Simulation summary

r2SCAN predicts that the Ga₂AsSb(001)–YAs interface has a γ_int of 0.798 J/m².

r2SCAN predicts that the In₂AsP(110)–Na interface has a γ_int of -0.888 J/m².